Simulation summary

We ran HSE06+SOC on negative charge carriers (e⁻) in tetragonal RbLiZn2O3 in P42/mnm, no. 136 and found that its S (900 K, doping 1e+18 cm⁻³) is -501 μV/K, its S (900 K, doping 1e+19 cm⁻³) is -306 μV/K and its S (900 K, doping 1e+20 cm⁻³) is -132 μV/K. When negative charge carriers (e⁻) in rhombohedral Sn3As2Te2S4 in R-3m, no. 166 is calculated with r²SCAN+SOC (remark: The undoped crystal's own electrons and holes change the coefficient by 10 μV/K or more up to 10¹⁸ per cm³ at 300 K, up to 10¹⁹ at 600 K and up to 10²⁰ at 900 K, and the second set's often at heavier doping and lower temperature too. Those values, of which some even have their sign reversed, hang on the gap, and on giving electrons and holes the same relaxation time. r2SCAN usually makes a gap too narrow. HSE06 gives these bands a gap of 0.18 eV), the S (900 K, doping 1e+18 cm⁻³) is 57 μV/K, the S (900 K, doping 1e+19 cm⁻³) is 32 μV/K, the S (900 K, doping 1e+20 cm⁻³) is -135 μV/K and the S (900 K, doping 1e+21 cm⁻³) is -102 μV/K. We ran r²SCAN+SOC on electrons in In2SeS2 in P-3m1 (remark: The undoped crystal's own electrons and holes change the coefficient by 10 μV/K or more up to 10¹⁸ per cm³ at 600 K and up to 10¹⁹ at 900 K, and the second set's often at heavier doping and lower temperature too. Those values hang on the gap, and on giving electrons and holes the same relaxation time. r2SCAN usually makes a gap too narrow. HSE06 gives these bands a gap of 1.02 eV) and found that its S (900 K, doping 1e+18 cm⁻³) is -266 μV/K, its S (900 K, doping 1e+19 cm⁻³) is -332 μV/K, its S (900 K, doping 1e+20 cm⁻³) is -192 μV/K and its S (900 K, doping 1e+21 cm⁻³) is -64 μV/K. When negative charge carriers (e⁻) in orthorhombic GaRhS3 in Pnma, no. 62 is calculated with HSE06+SOC, the S (900 K, doping 1e+18 cm⁻³) is -801 μV/K, the S (900 K, doping 1e+19 cm⁻³) is -602 μV/K, the S (900 K, doping 1e+20 cm⁻³) is -405 μV/K and the S (900 K, doping 1e+21 cm⁻³) is -212 μV/K. We ran r²SCAN+SOC on free holes in monoclinic RbVO2(SeO4)·3H2O in P21, no. 4 (remark: The holes are so heavy that they may hop rather than move in bands, which the calculation assumes) and found that its S (900 K, doping 1e+18 cm⁻³) is 820 μV/K, its S (900 K, doping 1e+19 cm⁻³) is 622 μV/K, its S (900 K, doping 1e+20 cm⁻³) is 423 μV/K and its S (900 K, doping 1e+21 cm⁻³) is 224 μV/K. We ran r²SCAN+SOC on electrons in CaIn2S4 in Cccm and found that its S (900 K, doping 1e+18 cm⁻³) is -694 μV/K, its S (900 K, doping 1e+19 cm⁻³) is -495 μV/K, its S (900 K, doping 1e+20 cm⁻³) is -299 μV/K and its S (900 K, doping 1e+21 cm⁻³) is -112 μV/K. We ran HSE06+SOC on electrons in LaInGeS4 in P21 and found that its S (900 K, doping 1e+18 cm⁻³) is -684 μV/K, its S (900 K, doping 1e+19 cm⁻³) is -486 μV/K, its S (900 K, doping 1e+20 cm⁻³) is -289 μV/K and its S (900 K, doping 1e+21 cm⁻³) is -101 μV/K. We ran r²SCAN+SOC on holes in CuInP2Se6 in P-31c (remark: The undoped crystal's own electrons and holes change the coefficient by 10 μV/K or more up to 10¹⁹ per cm³ at 600 K and up to 10²⁰ at 900 K, and the second set's often at heavier doping and lower temperature too. Those values, of which some even have their sign reversed, hang on the gap, and on giving electrons and holes the same relaxation time. r2SCAN usually makes a gap too narrow. HSE06 gives these bands a gap of 1.22 eV) and found that its S (900 K, doping 1e+18 cm⁻³) is -296 μV/K, its S (900 K, doping 1e+19 cm⁻³) is -248 μV/K, its S (900 K, doping 1e+20 cm⁻³) is 322 μV/K and its S (900 K, doping 1e+21 cm⁻³) is 211 μV/K. When free holes in orthorhombic Zn2NF in Pna21, no. 33 is calculated with r²SCAN+SOC, the S (900 K, doping 1e+18 cm⁻³) is 820 μV/K, the S (900 K, doping 1e+19 cm⁻³) is 621 μV/K, the S (900 K, doping 1e+20 cm⁻³) is 423 μV/K and the S (900 K, doping 1e+21 cm⁻³) is 223 μV/K. We ran HSE06+SOC on negative charge carriers (e⁻) in monoclinic AlTaO4 in C2/m, no. 12 and found that its S (900 K, doping 1e+18 cm⁻³) is -736 μV/K, its S (900 K, doping 1e+19 cm⁻³) is -538 μV/K, its S (900 K, doping 1e+20 cm⁻³) is -340 μV/K and its S (900 K, doping 1e+21 cm⁻³) is -150 μV/K. When free holes in trigonal Cd2Os(CN)6 in P-31m, no. 162 is calculated with HSE06+SOC, the S (900 K, doping 1e+18 cm⁻³) is 716 μV/K, the S (900 K, doping 1e+19 cm⁻³) is 518 μV/K, the S (900 K, doping 1e+20 cm⁻³) is 322 μV/K and the S (900 K, doping 1e+21 cm⁻³) is 142 μV/K. When negative charge carriers (e⁻) in orthorhombic GeTe in Pnma, no. 62 is calculated with HSE06+SOC, the S (900 K, doping 1e+18 cm⁻³) is -128 μV/K, the S (900 K, doping 1e+19 cm⁻³) is -316 μV/K, the S (900 K, doping 1e+20 cm⁻³) is -194 μV/K and the S (900 K, doping 1e+21 cm⁻³) is -83 μV/K. We ran HSE06+SOC on free holes in rhombohedral KBe2(BO3)F2 in R32, no. 155 and found that its S (900 K, doping 1e+18 cm⁻³) is 825 μV/K, its S (900 K, doping 1e+19 cm⁻³) is 626 μV/K, its S (900 K, doping 1e+20 cm⁻³) is 428 μV/K and its S (900 K, doping 1e+21 cm⁻³) is 232 μV/K. When free holes in triclinic Cd2B2O5 in P-1, no. 2 is calculated with r²SCAN+SOC (remark: The holes are so heavy that they may hop rather than move in bands, which the calculation assumes), the S (900 K, doping 1e+18 cm⁻³) is 860 μV/K, the S (900 K, doping 1e+19 cm⁻³) is 662 μV/K, the S (900 K, doping 1e+20 cm⁻³) is 463 μV/K and the S (900 K, doping 1e+21 cm⁻³) is 267 μV/K. When free holes in triclinic MgSnF4 in P-1, no. 2 is calculated with HSE06+SOC, the S (900 K, doping 1e+18 cm⁻³) is 725 μV/K, the S (900 K, doping 1e+19 cm⁻³) is 526 μV/K, the S (900 K, doping 1e+20 cm⁻³) is 328 μV/K and the S (900 K, doping 1e+21 cm⁻³) is 136 μV/K. We ran r²SCAN+SOC on free holes in monoclinic HgGeSe in C2/m, no. 12 (remark: The undoped crystal's own electrons and holes change the coefficient by 10 μV/K or more up to 10²⁰ per cm³ at 300 K, up to 10²⁰ at 600 K and up to 10²⁰ at 900 K, and the second set's often at heavier doping and lower temperature too. Those values, of which some even have their sign reversed, hang on the overlap, and on giving electrons and holes the same relaxation time. r2SCAN can close a real gap. HSE06 gives these bands no gap) and found that its S (900 K, doping 1e+18 cm⁻³) is -40 μV/K, its S (900 K, doping 1e+19 cm⁻³) is -39 μV/K, its S (900 K, doping 1e+20 cm⁻³) is -34 μV/K and its S (900 K, doping 1e+21 cm⁻³) is 26 μV/K. When holes in Ba3MgSb2O9 in P63/mmc is calculated with r²SCAN+SOC, the S (900 K, doping 1e+18 cm⁻³) is 825 μV/K, the S (900 K, doping 1e+19 cm⁻³) is 627 μV/K, the S (900 K, doping 1e+20 cm⁻³) is 430 μV/K and the S (900 K, doping 1e+21 cm⁻³) is 240 μV/K. We ran HSE06+SOC on free holes in trigonal BaGaGeH in P3m1, no. 156 and found that its S (900 K, doping 1e+18 cm⁻³) is 442 μV/K, its S (900 K, doping 1e+19 cm⁻³) is 409 μV/K, its S (900 K, doping 1e+20 cm⁻³) is 237 μV/K and its S (900 K, doping 1e+21 cm⁻³) is 122 μV/K. We ran HSE06+SOC on free holes in CaIrO3-type MgGeO3 and found that its S (900 K, doping 1e+18 cm⁻³) is 859 μV/K, its S (900 K, doping 1e+19 cm⁻³) is 661 μV/K, its S (900 K, doping 1e+20 cm⁻³) is 463 μV/K and its S (900 K, doping 1e+21 cm⁻³) is 273 μV/K. We ran r²SCAN+SOC on negative charge carriers (e⁻) in tetragonal CuAuGa2S4 in I-4, no. 82 (remark: The undoped crystal's own electrons and holes change the coefficient by 10 μV/K or more up to 10¹⁸ per cm³ at 900 K, and the second set's often at heavier doping and lower temperature too. Those values hang on the gap, and on giving electrons and holes the same relaxation time. r2SCAN usually makes a gap too narrow. HSE06 gives these bands a gap of 1.59 eV) and found that its S (900 K, doping 1e+18 cm⁻³) is -367 μV/K, its S (900 K, doping 1e+19 cm⁻³) is -208 μV/K and its S (900 K, doping 1e+20 cm⁻³) is -77 μV/K. When holes in pyrite-type RuS2 in Pa-3 is calculated with HSE06+SOC, the S (900 K, doping 1e+18 cm⁻³) is 904 μV/K, the S (900 K, doping 1e+19 cm⁻³) is 706 μV/K, the S (900 K, doping 1e+20 cm⁻³) is 508 μV/K and the S (900 K, doping 1e+21 cm⁻³) is 309 μV/K. We ran HSE06+SOC on free holes in monoclinic SrO2 in C2/c, no. 15 and found that its S (900 K, doping 1e+18 cm⁻³) is 895 μV/K, its S (900 K, doping 1e+19 cm⁻³) is 696 μV/K, its S (900 K, doping 1e+20 cm⁻³) is 498 μV/K and its S (900 K, doping 1e+21 cm⁻³) is 301 μV/K. When negative charge carriers (e⁻) in monoclinic ScAs3S6 in P21/m, no. 11 is calculated with r²SCAN+SOC (remark: The undoped crystal's own electrons and holes change the coefficient by 10 μV/K or more up to 10¹⁸ per cm³ at 900 K, and the second set's often at heavier doping and lower temperature too. Those values hang on the gap, and on giving electrons and holes the same relaxation time. r2SCAN usually makes a gap too narrow. HSE06 gives these bands a gap of 1.25 eV), the S (900 K, doping 1e+18 cm⁻³) is -369 μV/K, the S (900 K, doping 1e+19 cm⁻³) is -410 μV/K, the S (900 K, doping 1e+20 cm⁻³) is -224 μV/K and the S (900 K, doping 1e+21 cm⁻³) is -56 μV/K. We ran HSE06+SOC on free holes in orthorhombic BaGa2Se2S2 in Cccm, no. 66 and found that its S (900 K, doping 1e+18 cm⁻³) is 668 μV/K, its S (900 K, doping 1e+19 cm⁻³) is 470 μV/K, its S (900 K, doping 1e+20 cm⁻³) is 276 μV/K and its S (900 K, doping 1e+21 cm⁻³) is 108 μV/K. We ran HSE06+SOC on electrons in C8H8CaO8 in P-1 and found that its S (900 K, doping 1e+18 cm⁻³) is -716 μV/K, its S (900 K, doping 1e+19 cm⁻³) is -518 μV/K, its S (900 K, doping 1e+20 cm⁻³) is -321 μV/K and its S (900 K, doping 1e+21 cm⁻³) is -136 μV/K. We ran r²SCAN+SOC on holes in KLiTe in P4/nmm and found that its S (900 K, doping 1e+18 cm⁻³) is 696 μV/K, its S (900 K, doping 1e+19 cm⁻³) is 498 μV/K, its S (900 K, doping 1e+20 cm⁻³) is 304 μV/K and its S (900 K, doping 1e+21 cm⁻³) is 141 μV/K. When negative charge carriers (e⁻) in monoclinic SbTeSe in C2/m, no. 12 is calculated with r²SCAN+SOC (remark: The undoped crystal's own electrons and holes change the coefficient by 10 μV/K or more up to 10¹⁹ per cm³ at 300 K, up to 10²⁰ at 600 K and up to 10²⁰ at 900 K, and the second set's often at heavier doping and lower temperature too. Those values, of which some even have their sign reversed, hang on the overlap, and on giving electrons and holes the same relaxation time. r2SCAN can close a real gap. HSE06 gives these bands a gap of 0.21 eV), the S (900 K, doping 1e+18 cm⁻³) is -23 μV/K, the S (900 K, doping 1e+19 cm⁻³) is -32 μV/K, the S (900 K, doping 1e+20 cm⁻³) is -103 μV/K and the S (900 K, doping 1e+21 cm⁻³) is -91 μV/K. When free holes in orthorhombic Hg2CdTe2S in Cmc21, no. 36 is calculated with r²SCAN+SOC (remark: The undoped crystal's own electrons and holes change the coefficient by 10 μV/K or more up to 10¹⁸ per cm³ at 300 K, up to 10¹⁹ at 600 K and up to 10²⁰ at 900 K, and the second set's often at heavier doping and lower temperature too. Those values, of which some even have their sign reversed, hang on the gap, and on giving electrons and holes the same relaxation time. r2SCAN usually makes a gap too narrow. HSE06 gives these bands a gap of 0.47 eV), the S (900 K, doping 1e+18 cm⁻³) is -97 μV/K, the S (900 K, doping 1e+19 cm⁻³) is -15 μV/K, the S (900 K, doping 1e+20 cm⁻³) is 228 μV/K and the S (900 K, doping 1e+21 cm⁻³) is 99 μV/K. We ran r²SCAN+SOC on free holes in tetragonal MgHgSn2As4 in I-4, no. 82 (remark: The undoped crystal's own electrons and holes change the coefficient by 10 μV/K or more up to 10¹⁸ per cm³ at 300 K, up to 10¹⁹ at 600 K and up to 10²⁰ at 900 K, and the second set's often at heavier doping and lower temperature too. Those values, of which some even have their sign reversed, hang on the gap, and on giving electrons and holes the same relaxation time. r2SCAN usually makes a gap too narrow. HSE06 gives these bands a gap of 0.41 eV) and found that its S (900 K, doping 1e+18 cm⁻³) is -66 μV/K, its S (900 K, doping 1e+19 cm⁻³) is 86 μV/K, its S (900 K, doping 1e+20 cm⁻³) is 255 μV/K and its S (900 K, doping 1e+21 cm⁻³) is 118 μV/K. When electrons in Ag6Te2Se in C2/m is calculated with r²SCAN+SOC (remark: The undoped crystal's own electrons and holes change the coefficient by 10 μV/K or more up to 10¹⁸ per cm³ at 300 K, up to 10¹⁹ at 600 K and up to 10¹⁹ at 900 K, and the second set's often at heavier doping and lower temperature too. Those values hang on the gap, and on giving electrons and holes the same relaxation time. r2SCAN usually makes a gap too narrow. HSE06 gives these bands a gap of 0.07 eV), the S (900 K, doping 1e+18 cm⁻³) is -52 μV/K, the S (900 K, doping 1e+19 cm⁻³) is -78 μV/K and the S (900 K, doping 1e+20 cm⁻³) is -129 μV/K. We ran r²SCAN+SOC on electrons in Ba2Sb2O2Se3 in C2/m (remark: The undoped crystal's own electrons and holes change the coefficient by 10 μV/K or more up to 10¹⁸ per cm³ at 900 K, and the second set's often at heavier doping and lower temperature too. Those values hang on the gap, and on giving electrons and holes the same relaxation time. r2SCAN usually makes a gap too narrow. HSE06 gives these bands a gap of 1.39 eV) and found that its S (900 K, doping 1e+18 cm⁻³) is -617 μV/K, its S (900 K, doping 1e+19 cm⁻³) is -448 μV/K, its S (900 K, doping 1e+20 cm⁻³) is -249 μV/K and its S (900 K, doping 1e+21 cm⁻³) is -52 μV/K. We ran HSE06+SOC on electrons in Cd5Te4Se in P3m1 and found that its S (900 K, doping 1e+18 cm⁻³) is -368 μV/K, its S (900 K, doping 1e+19 cm⁻³) is -181 μV/K and its S (900 K, doping 1e+20 cm⁻³) is -57 μV/K.